Computed values

According to r2SCAN, Sr3Au2Sn3 in Cmcm has a real part ε_1 of the complex permittivity for 633 nm light of 4.2 and an optical dielectric constant (imaginary part, 633 nm) of 18.